First-principles data

Compound  Symmetry  Case  Functional  Remark  Result
trigonal AgCoIrF6 (silver cobalt iridium fluoride)  P-31c  -  r2SCAN+U  without LO-TO splitting  maximum zone-center phonon frequency (no LO-TO splitting) 524 cm^-1
BaRhPdSn2  P4/nmm  -  PBEsol + SOC  -  unscreened plasma frequency 3.8 eV; root-mean-square Fermi velocity 0.53 ×10⁶ m/s; logarithmic average phonon frequency ω_log 9.5 meV; root-mean-square phonon energy ħω_2 weighted by electron–phonon coupling 12 meV; λ⟨(ħω)²⟩ 49 meV²; phonon energy at which the cumulative electron-phonon coupling λ(ω) reaches half its total 9.4 meV
LaPt  Cmcm  -  r²SCAN  -  electron–phonon mass-enhancement parameter λ 0.45; proportion of the total e-ph coupling strength λ carried by the three lowest-lying branches 41 %; critical temperature for superconductivity 0.35 K; anisotropic T_c 0.37 K; critical temperature T_c estimated with McMillan's equation 0.40 K; T_c^AD 0.41 K
trigonal Cd3Te2S  P3m1  -  r2SCAN+rVV10  -  maximum phonon frequency 284 cm^-1; highest long-wavelength LO phonon frequency ω_LO 284 cm^-1; DOS-weighted average phonon frequency ω_av 121 cm^-1; Debye characteristic temperature from the first moment of the phonon spectrum 233 K; widest phononic band gap 23 cm^-1; energy of zero-point lattice vibrations 22.6 meV atom⁻¹
rhombohedral B4C  R-3m  holes  HSE06 + SOC  -  Seebeck coefficient at 600 K and a carrier concentration of 1e+18 cm⁻³ 725 uV/K; Seebeck coefficient at 600 K and a carrier concentration of 1e+19 cm⁻³ 527 uV/K; Seebeck coefficient at 600 K and a carrier concentration of 1e+20 cm⁻³ 329 uV/K; Seebeck coefficient at 600 K and a carrier concentration of 1e+21 cm⁻³ 136 uV/K
triclinic AgAu2F12 (silver gold fluoride)  P-1  -  r2SCAN+rVV10 and HSE06  -  highest infrared-active longitudinal optical mode frequency 679 cm^-1
trigonal zinc monosulfide  P3m1  calculated at 300 K  r²SCAN  -  phonon frequency at which cumulative κ_lat reaches 50% of the total 54 cm^-1; phonon frequency at which cumulative κ_lat reaches 90% of the total 103 cm^-1
BaTe2O6  Cmcm  -  r²SCAN  -  electron–LO-phonon coupling constant α_e 3.96; electron polaron stabilization energy 194 meV; polaron-renormalized electron effective mass 2.9 m0; hole polaron coupling constant (Froehlich alpha) 7.36; effective LO phonon energy ħω_LO 47 meV
monoclinic lithium indium double tungstate  C2/c  -  HSE06  -  high-frequency dielectric constant ε_∞ 4.14; n 2.03; birefringence 0.135; sub-bandgap reflectance 0.116; electronic dipole polarizability 16.9 Å³ per formula unit
monoclinic TaNbO5 (tantalum niobium oxide)  Cc  -  r²SCAN  signs depend on the cell's orientation  e11 -1.08 C/m²; e12 -0.17 C/m²; e13 -0.23 C/m²; e15 1.10 C/m²; e24 2.00 C/m²; e26 -0.97 C/m²
perovskite thulium cobaltite  -  calculated at 300 K  r2SCAN+U  -  single-grain lattice thermal conductivity κ_l (a axis, 100 nm grain) 6.7 W/mK; intragranular κ_lat along the b axis (grain size 100 nm) 6.3 W/mK; lattice thermal conductivity along the c axis within a single 100 nm grain 5.7 W/mK
orthorhombic BaYCuSe3 (barium yttrium copper selenide)  Cmcm  -  HSE06 + SOC  -  a-axis Seebeck coefficient α_a (undoped, T = 900 K) -390 uV/K; undoped b-axis Seebeck coefficient at 900 K -309 uV/K; Seebeck tensor component S_cc at 900 K without doping 74 uV/K